Calculated properties

crystal, symmetry, method, Hill shear modulus [GPa], Young's modulus E in the Hill approximation [GPa], highest Γ-point phonon frequency of the simulation cell [cm^-1], Cd2Zn2S3Se–Cd2Zn2S3Te mixing energy (P3m1 endmembers as reference) [meV per atom], Voigt-Reuss-Hill Poisson ratio ν_VRH, longitudinal acoustic velocity (polycrystalline average) [km/s]
Zn6Cd6S9Te2Se, "P31m, no. 157", Stillinger-Weber (force field), 36.97, 95.43, 438.0, -0.250, 0.291, 5.061